Calculated properties

[r2SCAN on HSE06 geometries] wurtzite AlN, defect pair of scandium incorporated on the aluminum sublattice and an aluminum monovacancy, charge -1, spin 1, about Cs symmetry, nucleus: Al with 4 N at 1.87 to 1.90 Å, 1.87 Å from the atom with the most spin, mean of 2 alike: quadrupole coupling constant C_Q(²⁷Al) = 3.38 MHz, N↑ − N↓ in the atom's Voronoi cell = -0.002 electrons
[DD-PBE0 on HSE06 geometries] alpha-Al2O3 [#167], defect pair of gallium incorporated on the aluminum sublattice and the oxygen self-interstitial, charge -1, spin 1/2, about C1 symmetry, nucleus: Al with 6 O at 1.83 to 2.05 Å, 1.85 Å from the atom with the most spin (remark: this charge is never the stable one): quadrupole coupling constant C_Q(²⁷Al) = -7.60 MHz, N↑ − N↓ in the atom's Voronoi cell = -0.005 electrons
[PBEsol on HSE06 geometries] ferroelectric orthorhombic HfO2, defect pair of aluminum incorporated on the hafnium sublattice and hydrogen at an interstitial site, charge -1, spin 1/2, about C1 symmetry, nucleus: Al with 6 O at 1.87 to 2.04 Å, part of the defect, 3.9 Å from the atom with the most spin (remark: this charge is never the stable one; the electron may be partly the host's own): quadrupole coupling constant C_Q(²⁷Al) = 2.92 MHz, N↑ − N↓ in the atom's Voronoi cell = 0.001 electrons
[PBEsol on HSE06 geometries] monoclinic ZrO2 [P21/c], Al on Zr's site next to Cl on O's site, charge -1, spin 1/2, on the O site with 3 Zr at a mean 2.09 Å, about C1 symmetry, nucleus: Al with 5 O at 1.82 to 2.03 Å and 1 Cl at 2.33 Å, part of the defect, 4.64 Å from the atom with the most spin (remark: the sign means little, as η is near 1): quadrupole coupling constant C_Q(²⁷Al) = -4.00 MHz